First-principles data

We ran rev-vdW-DF2 on Rh(hfac)(CO) adsorbed on Rh(111) (hfac: hexafluoroacetylacetonate) and found that its shortest Rh_ads–Rh_surf distance is 2.45 Å, its nearest-neighbour C_ads–Rh_surf distance is 2.04 Å, its nearest-neighbour O_ads–Rh_surf distance is 2.27 Å, its d(Rh–C) in the adsorbate is 1.96 Å, its longest C-O bond length in the adsorbate is 1.39 Å and its longest Rh-O bond length in the adsorbate is 2.13 Å. When the CH2C(O)CHC(CH)O + O → CH2C(O)CHC(C)O + OH reaction with all species adsorbed on Ru(0001) is calculated with optB88-vdW//rev-vdW-DF2 (remark: the same calculation in rev-vdW-DF2 missed its lab check), the E_a relative to separately adsorbed reactants is 1.56 eV.